Calculated properties

face-centered cubic gold, beryllium at a substitutional site by DFT (PBEsol) (remark: this method missed its lab check) => relaxation volume -5.1 Å³, dE_f/dε for biaxial strain in the (111) plane, tension positive 34 meV/%, lowest slope of formation energy vs. tensile strain among defect orientations, uniaxial stress along [100] -5 meV/%, highest slope of formation energy vs. tensile strain among defect orientations, uniaxial stress along [100] 9 meV/%
cubic Y2O3 [Ia-3], Si on Y's site, charge 0, spin 1/2, on the Y site with 6 O at a mean 2.28 Å, about C1 symmetry, nucleus: Y with 6 O at 2.20 to 2.65 Å, with the most spin by DD-PBE0 on HSE06 geometries (remark: this charge is never the stable one) => N↑ − N↓ in the atom's Voronoi cell 0.234 electrons
otherwise adsorbate-free InP(110) surface, reaction Cl* → Cl(g) (desorption of a radical) at a surface In atom, a neighbouring P bears nothing, 1.47 nm² cell by r2SCAN+rVV10 => Cl–In bond length before bond breaking 2.37 angstrom
AbC/BcA-stacked PtSSe over HfS₂ (Se, Pt and S planes from the bottom up), sites lettered from the bottom, anions in capitals, strained to a common lattice by HSE06 on r2SCAN+rVV10 geometries (remark: not checked against measurements) => calculated E_gap 1.25 eV
CH3C(CH2)NC(CH3)NCH(CH2)CH2 adsorbed on Al-terminated NiAl(100) by optB88-vdW//rev-vdW-DF2 (remark: the same calculation in rev-vdW-DF2 missed its lab check) => formation energy (gas-phase references: CH₄, NH₃, H₂) 4.17 eV
all-amorphous HfO₂-on-SiO₂ stack, Hf atom (bonded to 6 O at 2.03 to 2.22 Å; 4.9 Å from the defect's centre; 3.2 Å into the amorphous HfO2 from the interface) at interstitial O (charge 0; 0.7 Å into the amorphous SiO2 from the interface) in a stack by PBEsol ΔSCF on HSE06 geometries (remark: atoms' shifts narrowly missed their lab check; one small model of the interface; includes a wider rearrangement of the stack; atoms move off their sites; the frozen core made Hf's shifts 21% too large in test molecules) => Hf 4f core-level shift with respect to the mean binding energy in the interior of a-HfO₂ without the defect 0.61 eV, Hf 4f core-level shift in the initial-state approximation, relative to the average for atoms inside the amorphous HfO₂ in the absence of the defect 0.64 eV, total minus initial-state Hf 4f BE shift, both measured from the mean line inside the amorphous HfO₂ with the defect absent -0.03 eV
diffusion of the interstitial B along the (112)[1-10] symmetric tilt grain boundary in C11b WSi2 by DFT (PBEsol) (remark: not checked against measurements; a path might leave an antisite behind) => Em along [1-10] 2.80 eV, Em along [11-1] 2.12 eV, lowest-direction migration energy relative to bulk 0.58 eV, migration barrier in the easiest direction minus the bulk's, plus the segregation energy -1.41 eV
structural model 3 of SiO₂ on (001)-oriented Si, Si vacancy with added 2 H (charge 0; 3.4 Å into the Si from the interface; nearest its centre are H at 1.0 Å, H at 1.1 Å and Si at 2.4 Å) in a stack by PBEsol on HSE06 geometries (remark: atoms' shifts narrowly missed their lab check; one small model of the interface) => initial-state Si 2p binding-energy shift caused by the defect (one atom 2.4 Å from the defect's centre, the 4th highest in value of 4 sorts there) -0.35 eV, defect-induced Si 2p core-level binding energy shift (initial-state approximation, single atom at 2.4 Å from the defect centre, 3rd highest in value of 4 groups there) -0.22 eV, defect-induced initial-state Si 2p binding-energy shift for one atom 2.4 Å from the defect center (2nd highest value among 4 site types at that distance) 0.43 eV, defect-induced initial-state Si 2p binding-energy shift for one atom 2.4 Å from the defect center (highest value among 4 site types at that distance) 0.54 eV, initial-state Si 2p binding energy shift due to the defect, for a single atom 3.4 Å from the defect centre 0.23 eV, defect-induced Si 2p XPS binding energy shift in the initial-state approximation for the one atom of the lower-valued of 2 types located 3.6 Å from the center of the defect 0.00 eV
Sb_2 on F-terminated TiN(111), F filling every site of the next N layer, lowest flat-lying form by r2SCAN+rVV10 (remark: an idealized termination) => closest Sb···Sb contact within the cluster 2.48 angstrom, shortest distance to a surface F atom 3.47 angstrom, sum of the Bader charges of the cluster atoms 0.06 e, cluster-projected net spin moment, Hirshfeld scheme 0.0 μ_B, adhesion energy of the cluster to the support, without cluster relaxation energy (positive = attractive) 0.28 eV
surface reaction TaF₅(a) → TaF₄(a) + F(a) on the Si termination of TaSi₂(10-12) in the presence of 15.7 preadsorbed Si atoms per nm², 1.53 nm² cell by rev-vdW-DF2 (remark: this method missed its lab check on clean surfaces' barriers; the surface itself rearranges; the layer rearranges into a lower form than its reference; an adsorbed state may be short-lived; the layer has a lower arrangement that the search missed; the layer is metastable) => activation energy from the adsorbed reactant 0.10 eV
(10-10) surface of AlN with one NH₂ group bonded to each outermost aluminum and one hydrogen atom to each outermost nitrogen, band of the N-C stretch of CH3 bonded to N (mixed with the C-C stretch of CH3 bonded to C; the 3rd highest in wavenumber of 3 such; 2 modes per cell) at the reacting site after the step N-H* + Hf(NEtMe)4 → N-Hf(NEtMe)3* + HNEtMe, 0.9 nm² cell by DFT (PBEsol) (remark: the product may have lower forms) => ω_harm (intensity-weighted mean) 987 cm-1
tetragonal SrTiO3 [I4/mcm], Mg on Ti's site next to interstitial H, charge 0, spin 1/2, about C1 symmetry by HSE06 hybrid DFT (remark: this charge is never the stable one; some of the distortion may be the host's own) => total spin-up minus spin-down population of the H atoms 0.00 electrons, total spin-up minus spin-down population of the Mg atoms 0.00 electrons, total spin-up minus spin-down population of the O atoms 1.06 electrons, total spin-up minus spin-down population of the Sr atoms -0.01 electrons, total spin-up minus spin-down population of the Ti atoms -0.05 electrons
amorphous In-Ga-Zn oxide (In:Ga:Zn = 2:1:3), In atom (neighbours O at 2.07, 2.20, 2.25 and 2.36 Å; H at 1.76 Å; nearest metal In at 3.29 Å; 1.76 Å from the defect) at an O vacancy holding two H (charge 0; as two H on metals; the missing O was bonded to 3 In and 1 Zn; nearest metals In at 2.0 Å, Zn at 2.3 Å, In at 2.5 Å, In at 2.5 Å and Zn at 2.6 Å) by LAK on r2SCAN geometries (remark: such values missed their lab check, which had only other elements; a learned potential made the glass) => ¹¹⁵In quadrupolar coupling constant C_Q -458 MHz, ηQ 0.07
a-In-Ga-O (cation ratio In:Ga = 1:2), O atom (bonded to 1 In and 2 Ga; 3.83 Å from the defect) at an O vacancy (charge 0; the missing O was bonded to 3 Ga; nearest metals Ga at 1.4 Å, Ga at 1.6 Å, Ga at 2.3 Å, In at 3.2 Å and In at 3.7 Å) by r2SCAN meta-GGA (remark: such values missed their lab check; a learned potential made the glass; includes a lasting rearrangement of the glass) => ¹⁷O C_Q 5.25 MHz, ηQ 0.21
monoclinic ZrO2 [P21/c], Tc on Zr's site, net spin 2 μB at charge +1 and 3 μB at charge 0 by HISS (remark: from an extrapolated curve; such barriers missed their lab check, and real ones can be far lower) => classical barrier for electron capture at charge state +1 (configuration-coordinate diagram) 1.20 eV
Ge(GeH₃)₂(OH)-GeH₃ as a germanium cluster model, Ge-Ge bond oxidized by H₂O₂(aq) with HF(aq), 3 further explicit waters, etchant at 1 mol/L, its parts already together, multistep oxidation by ωB97M-V/SMD//B3LYP-D4 (remark: this method missed its lab check; ωB97M-V's barriers for Ge and SiGe are far above those from measured etch rates) => maximum Gibbs energy rise from the reactants or any minimum to a later transition state at 25 °C 137.1 kJ/mol, decadic logarithm of the Eyring–Polanyi rate per bond in s⁻¹ at 25 °C with the pre-formed etchant complex at 1 mol dm⁻³ -11.2